Computed values

## NiIrSi2 in Pmn21
DFT (PBE) results
lattice parameter along the a axis: 3.478 Å
unit cell dimension b: 5.266 Å
c: 5.925 Å
D_calc: 9.399 g/cm^3
average nearest-neighbor distance ⟨dNN⟩: 2.370 Å

## BaAl4 in I4/mmm, +1.5% biaxial strain in the (001) plane
RPBE results
volume: 24.5 Å^3/atom